{"compound": "C", "space_group": "Fd-3m, #227", "system": "F_C, charge -1, 2 unpaired electrons", "method": "r2SCAN + T-matrix", "remark": "not checked against measurements; leaves out scattering by the defect's spin or reorientation", "resonant phonon-scattering frequency [THz]": 7.0}
{"compound": "reaction GeOF2(g) + e⁻ → GeF2⁺(g) + O⁻(g) + e⁻", "method": "ωB97M-V//ωB97X-D3(BJ)", "remark": "not checked against measurements; unsure, as CCSD(T) disagrees", "thermochemical threshold energy at 0 K [eV]": 12.80}
{"compound": "elementary reaction Ru(acac)3(ads) + O(ads) → Ru(CH3C(O)CHC(CH2)O)(acac)2(ads) + OH(ads) on the Ru(10-11) surface", "system": "acac: acetylacetonate", "method": "rev-vdW-DF2", "remark": "the barrier may be too low, as DFT didn't follow the whole path", "C-H distance in the transition state (breaking bond) [Å]": 1.54, "H-O distance in the transition state (forming bond) [Å]": 1.13, "magnitude of the transition state's imaginary frequency (rigid slab) [cm-1]": 776, "net Bader charge on the adsorbate in the transition state [e]": -2.27, "zero-point correction to the forward barrier [eV]": -0.09}
{"compound": "uncovered GaP(110) substrate", "system": "recoil ejection of P from the surface, kick along the outward normal to the P atom, which has 3 P-Ga bonds to the surface and lies 0.01 Å below the highest atom, 1.25 nm² cell at 0 K, one trajectory after a recoil of 8.15 eV", "method": "r2SCAN molecular dynamics", "rise of the P (at 88.89 fs) [Å]": 3.50}
{"compound": "amorphous indium gallium zinc oxide with an atomic ratio of In:Ga:Zn = 4:2:3", "system": "H atom (neighbours Zn at 1.78 Å (which has 4 O); nearest O at 2.09 and 2.16 Å) with the most spin in its sphere at interstitial H (charge 0; as H on metal; nearest metals Zn at 1.8 Å, Ga at 2.6 Å, Zn at 2.8 Å, In at 2.8 Å and In at 3.1 Å)", "method": "HSE06 on r2SCAN geometries", "remark": "a learned potential made the glass; the structure isn't a minimum in HSE06; this form is never the stable one in HSE06", "net s spin on the atom (in its PAW sphere) [electrons]": 0.273}
{"compound": "initially clean amorphous InGaZnO4 with 1.7 O atoms per nm² each replaced by 2 F", "system": "1.16 nm² cell", "method": "r2SCAN+rVV10", "remark": "one patch of a glass that a learned potential made", "number of broken back bonds in the cell": 0.0}
{"compound": "Σ3 [1-10] (110)/(114) asymmetrical tilt grain boundary in bcc tantalum", "method": "RPBE", "remark": "the same calculation in r2SCAN missed its lab check; may depend on the cell's size", "grain boundary energy [J/m²]": 0.993}
{"compound": "TiN", "space_group": "Fm-3m, #225", "system": "square-microfaceted, densely packed step (type A) on the (111) surface, terminated by N atoms,, unreconstructed, one layer high, from the vicinal (113) surface with terraces 4.3 Å wide, lowest-energy edge termination in PBEsol at midway chemical potentials, whose least coordinated atom is N with 3 neighbours, with 0.33 fewer N atoms per period than the crystal and its terraces would have", "method": "RPBE on rescaled PBEsol geometries", "remark": "the same calculation in r2SCAN+rVV10 missed its lab check; the unreconstructed terrace may be unstable against steps", "step formation energy per period (chemical potentials midway between the pure elements' limits) [meV]": -577, "step formation energy per length (chemical potentials midway between the pure elements' limits) [meV/Å]": -190.7, "step formation energy per period (Ti-rich, at pure Ti's chemical potential) [meV]": -1089, "step formation energy per period (N-rich, at pure N's chemical potential) [meV]": -66}
{"compound": "CH3NC(CH3)N* dissociation into CH3CNCH3* + N* on ScSi(010) (Sc/Si termination, c < a < b setting)", "method": "harmonic transition-state theory on RPBE//rev-vdW-DF2", "remark": "the program warned about an electronic state", "log10 of the forward rate constant in s⁻¹ (200 °C)": -2.9, "log10 of the forward rate constant in s⁻¹ (300 °C)": -0.3, "log10 of the forward rate constant in s⁻¹ (400 °C)": 1.5, "log10 of the backward rate constant in s⁻¹ (300 °C, per site at unit coverages)": 6.8}
{"compound": "amorphous indium gallium zinc oxide with an atomic ratio of In:Ga:Zn = 1:3:2", "system": "Ga atom (neighbours O at 1.83, 1.84, 1.88 and 1.88 Å; nearest metal Zn at 2.85 Å), defect-free, quenched sample 1", "method": "HSE06 ΔSCF on r2SCAN geometries", "remark": "not checked against measurements; a learned potential made the glass", "core-level Ga 2p binding-energy shift (relative to its element's mean in the defect-free film) [eV]": 0.12}
{"compound": "lone cobalt adatom on suspended monolayer 1H-WS2 with one W and three of its coordinating S atoms missing, cut from the upper surface", "system": "where it lands from below", "method": "r2SCAN+rVV10", "Bader charge of Co [e]": 0.42, "Hirshfeld moment of Co [μB]": 1.40, "net spin moment [μB]": 3, "shortest Co-S distance [Å]": 2.16, "shortest Co-W distance [Å]": 2.77}
{"compound": "amorphous HfO2 film surface with an areal OH density of 6.7/nm²", "system": "reaction O-H* + HfCl4 → O-HfCl3* + HCl at a full inhibitor layer of acetylacetone (enol) (bound by Hacac + OH* → C5H7O2* + H2O; 3.3 per nm²), less one molecule per cell,, 1.19 nm² cell, gas at 10 Pa", "method": "transition-state theory on r2SCAN+rVV10", "remark": "not checked against measurements; from a constrained structure, not a true saddle; one patch of a glass that a learned potential made; the true top may be higher; with estimated vibrations", "log10 of the prefactor of the reaction from the adsorbed state in s⁻¹ (250 °C)": 13.1}
{"compound": "Ge_2Si≡Ge• near SiO2 on relaxed Si0.25Ge0.75(001)", "system": "0.5 Å into the Si0.25Ge0.75 from interface 2, total charge 0, reaction: Ge• + H2 → Ge-H + H", "method": "HSE06 + transition-state theory with a kT/h prefactor", "remark": "one path at one site in one model; the released atom ends up bonded, not free; more than one step, with one saddle converged; this method missed its lab check", "log10 of the zero-point-corrected forward rate per second (at 125 °C)": -4.1, "log10 of the zero-point-corrected forward rate per second (at 400 °C)": 3.1}
{"compound": "amorphous SiO2 surface model (OH coverage = 4.1 nm⁻²)", "system": "band of the Si-Cl stretch of Cl bonded to Si (mixed with the skeletal bend at SiH bonded to Cl and two O; one mode per cell) at the reacting site after the step O-SiHCl2* + H2O → O-SiHCl(OH)* + HCl (earlier: SiHCl3 binds at O-H and loses Cl as HCl), 1.5 nm² cell", "method": "PBEsol", "remark": "such values missed their lab check in r2SCAN+rVV10; one small patch, and a learned potential made the glass; the product may have lower forms; less sure, as it couples to atoms that were held", "harmonic wavenumber [cm-1]": 500}
{"compound": "CH2CCHCCH2 + O → CH2CCHCCH + OH reaction with all species adsorbed on Mo(111)", "method": "harmonic transition-state theory on optB88-vdW//rev-vdW-DF2", "remark": "the same calculation in rev-vdW-DF2 missed its lab check on barriers", "log10 of the forward rate constant in s⁻¹ (200 °C, per site at unit coverages)": 0.9, "log10 of the forward rate constant in s⁻¹ (300 °C, per site at unit coverages)": 3.1, "log10 of the forward rate constant in s⁻¹ (400 °C, per site at unit coverages)": 4.6, "log10 of the backward rate constant in s⁻¹ (300 °C, per site at unit coverages)": 6.3}
{"compound": "O2 on clean Pt(111)", "system": "coverage 0.94 per nm², intact", "method": "r2SCAN+rVV10", "remark": "the program warned about an electronic state", "deformation energy of the surface [eV]": 0.34, "deformation energy of the adsorbate [eV]": 0.88, "interaction energy of the deformed adsorbate and surface [eV]": -1.99, "nonlocal dispersion term of the adsorption energy [eV]": -0.21, "zero-point energy change on adsorption [eV]": 0.05, "highest harmonic wavenumber of the adsorbate [cm-1]": 797}
{"compound": "surface-hydroxylated alpha-Al2O3(0001) with bridged OH groups at an areal density of 15.3 nm⁻²", "system": "ordered monolayer of the aminosilane C12H29NSi (O-H* + R-SiMe2(NMe2) → O-SiMe2R* + HNMe2, R = octyl), 2.04 molecules per nm², 2 per cell", "method": "optB88-vdW on rev-vdW-DF2 geometries", "remark": "not checked against measurements", "reaction energy per molecule (from the uncoated surface and the gas, negative if favourable) [eV]": -1.11}
{"compound": "film of HfO2 on SiO2-covered Si(001)", "system": "Si atom (bonded to 2 O at 1.62 to 1.65 Å and 2 Si at 2.38 to 2.40 Å; 0.3 Å into the Si from the Si/SiO2 interface at the channel's lower face) in a stack", "method": "r2SCAN ΔSCF on HSE06 geometries", "remark": "atoms' shifts narrowly missed their lab check; one small model of the interface; the frozen core made Si's shifts 12% too large in test molecules", "core-level Si 2p binding-energy shift (relative to the mean line inside the Si) [eV]": 1.85}
{"compound": "splitting of surface-bound CoF into adsorbed cobalt and fluorine atoms on Co(0001)", "method": "optB88-vdW//rev-vdW-DF2", "remark": "the same calculation in rev-vdW-DF2 missed its lab check", "activation barrier from the adsorbed reactant [eV]": 0.64}
{"compound": "gas-phase ion-pair formation e⁻ + TeH(tBu) → Te(tBu)⁺ + H⁻ + e⁻", "method": "PBE0-D3(BJ)//ωB97X-D3(BJ)", "remark": "not checked against measurements", "thermochemical threshold energy at 0 K [eV]": 9.97}
{"compound": "clean W(110) surface", "system": "C atom (bonded to H and 2 N, and to 2 W of the surface) of intact adsorbed 1,2,4-triazole, coverage 0.88 per nm²", "method": "r2SCAN ΔSCF on r2SCAN+rVV10 geometries", "remark": "its lab check passed, but had no case like this", "core-level C 1s binding energy (from the Fermi level, calibrated to one measured line) [eV]": 285.95}
{"compound": "amorphous Si3N4 surface with 4.3 NH2 nm⁻² and 4.3 NH nm⁻²", "system": "(tert-butylimido)tris(dimethylamido)tantalum adsorbed, 1.16 nm² cell", "method": "HSE06-D3(BJ)//r2SCAN+rVV10", "remark": "not checked against measurements; crowded by its periodic images; one patch of a glass that a learned potential made; the slab has a lower form", "molecular adsorption energy (negative if bound) [eV]": -1.29}
{"compound": "single gas-phase pair of neutral O and W atoms", "system": "lowest electronic state found, relative to the separate atoms", "method": "scalar-relativistic ωB97M-V", "remark": "not checked against measurements", "interaction energy (0.2 Å apart) [eV]": 9270.8, "interaction energy (0.25 Å apart) [eV]": 5674.6, "interaction energy (0.3 Å apart) [eV]": 3682.0, "interaction energy (0.35 Å apart) [eV]": 2454.5, "interaction energy (0.4 Å apart) [eV]": 1685.7, "interaction energy (0.45 Å apart) [eV]": 1194.0}
{"compound": "one bromine atom incorporated on the aluminum sublattice of NiAl at 2.1 Å below the Al/Ni-terminated (110) face", "method": "RPBE on rescaled rev-vdW-DF2 geometries", "remark": "the same calculation in rev-vdW-DF2 missed its lab check on pure metals", "substitution energy (Br taken from gaseous HBr minus ½ H2, Al returned to solid Al) [eV]": 4.68, "segregation energy (from the like site 4.2 Å deep, negative if this site is favored) [eV]": -0.09}
{"compound": "gas-phase ion-pair formation e⁻ + GeEtCl2 → GeCl2⁻ + C2H5⁺ + e⁻", "method": "ωB97M-V//ωB97X-D3(BJ)", "remark": "not checked against measurements", "thermochemical threshold energy at 0 K [eV]": 7.69}
{"compound": "H2O on the 2×1 Si(100) surface, each dimer half NH2- and half H-terminated, with the NH2 ends all on one side of the row", "system": "coverage 0.85 per nm², intact", "method": "ωB97M-V//r2SCAN+rVV10", "remark": "not checked against measurements", "adsorption energy (negative if bound) [eV]": -0.53}
{"compound": "the reaction Ir(cod)Cp(g) + 5/11 (CH3)3CNH2(g) → Ir(s) + 1.795 cod(g) + 5/11 HCN(g)", "system": "cod: 1,5-cyclooctadiene", "method": "ωB97M(2) with measured sublimation enthalpies", "remark": "the same calculation in ωB97M-V missed its lab check", "reaction enthalpy at 298 K [eV]": 1.68}
{"compound": "gas-phase reaction Si(iBu)F3 → SiF3 + iBu", "method": "a collision-limit estimate on r2SCAN-D4//PBE0-D3(BJ)", "remark": "not checked against measurements", "log10 of an upper bound on the high-pressure rate constant in s⁻¹ (200 °C)": -22.1, "log10 of an upper bound on the high-pressure rate constant in s⁻¹ (300 °C)": -14.8, "log10 of an upper bound on the high-pressure rate constant in s⁻¹ (400 °C)": -9.6}
{"compound": "fourth transition state in the aqueous oxidation of the Ge-Si bond of GeH(OH)2-SiH3 (a cluster model of SiGe) by H2O2", "system": "3 further explicit waters, etchant at 1 mol/L, multistep oxidation; at this point: Si-O breaks and 3 H transfers", "method": "ωB97M-V/SMD//B3LYP-D4", "intrinsic atomic orbital charge on the central Ge [e]": 0.51, "intrinsic atomic orbital charge on the leaving Si [e]": 1.00}
{"compound": "single gas-phase pair of neutral Zr and Au atoms", "system": "lowest electronic state found, relative to the separate atoms", "method": "scalar-relativistic LDA", "remark": "not checked against measurements", "interaction energy (0.8 Å apart) [eV]": 677.0, "interaction energy (0.9 Å apart) [eV]": 407.0, "interaction energy (1 Å apart) [eV]": 248.8, "interaction energy (1.1 Å apart) [eV]": 154.5, "interaction energy (1.2 Å apart) [eV]": 96.85, "interaction energy (1.3 Å apart) [eV]": 60.83}
{"compound": "S at the Σ5 (210)[001] symmetric tilt grain boundary in fcc Rh", "system": "interstitial, 6.19 solute atoms per nm²", "method": "r2SCAN + Landauer transport", "remark": "this method missed its lab check on pure metals' clean boundaries; the solute changed the boundary's structure; may not be converged", "specific resistance added to the clean boundary's [fΩ m²]": 0.544, "specific resistance [fΩ m²]": 0.852, "mean electron reflection probability [%]": 66.7, "Landauer conductance per area [×10¹⁵ S/m²]": 0.7831}
{"compound": "Cu", "space_group": "Fm-3m", "system": "H-S pair (interstitial H and S on Cu's site), 108-site supercell, 2.49 Å apart, sharing no host neighbours, H beside 5 Cu", "method": "r2SCAN", "change in the relaxation volume on pairing [Å³]": 1.8, "largest displacement of a host atom [Å]": 0.11, "Bader charge of H [e]": -0.28, "shortest H-Cu distance [Å]": 1.66, "Bader charge of S [e]": -0.74, "shortest S-Cu distance [Å]": 2.32}